First-principles data

| Compound | System | Functional | Remark | Free electrons per dopant |
|---|---|---|---|---|
| 3C-SiC (F-43m) with Bi on 1.56% of the C sites (7.6×10²⁰ cm⁻³) | periodic array of neutral dopants, at the undoped r2SCAN lattice, no spin-orbit coupling | DFT-r2SCAN | not checked against measurements | 1 |
| F-43m GaAs host with tellurium incorporated at 3.12% of the arsenic lattice positions (6.9×10²⁰ cm⁻³) | periodic neutral impurities, r2SCAN lattice of the undoped host, spin-orbit coupling neglected | LAK on r²SCAN geometries | not checked against measurements | 1 |
| Te-doped Si3Ge (P-4m2, 6.25% of Ge sites substituted, 7.5×10²⁰ cm⁻³) | ordered alloy phase, periodic dopants in the neutral charge state, undoped r2SCAN lattice vectors, spin-orbit effects omitted | TASK on r²SCAN geometries | not checked against measurements | 2 |
| hexagonal ZnO (P63mc) with Sc substituting for 6.25% of the Zn atoms (2.6×10²¹ cm⁻³) | periodic neutral impurities, r2SCAN lattice of the undoped host, spin-orbit coupling neglected | TASK on r²SCAN geometries | not checked against measurements | 1 |